- trigonal Nb6CN2 (space group P-31m), (10-10) facet, 13.8 Å film: vdW-DF3-opt2 density of states within about 0.2 eV of the Fermi energy 0.616 states/eV per atom
- stannite Cu2ZnGeTe4, vanadium substitutional on Ge, 1 in 5: GGA-PBEsol (remark: doubtful) energy of substitution 0.55 eV
- trigonal LaAgSeSO8 (space group P3m1): WC (remark: doubtful: the cell and its end members may not have kept one structure) alloy formation enthalpy from the P-3m1 parent compounds LaAgS2O8 and LaAgSe2O8 7.378 meV/atom
- tetragonal PtRhNiAl3 (space group I4/mmm): r²SCAN crystal density 9.240 g/cm^3, average nearest-neighbor distance ⟨dNN⟩ 2.548 Å, cell length a 4.097 Å, c lattice constant 18.74 Å, average distance from Rh to its 14 nearest neighbors 2.775 Å, average distance from Pt to its 14 nearest neighbors 2.778 Å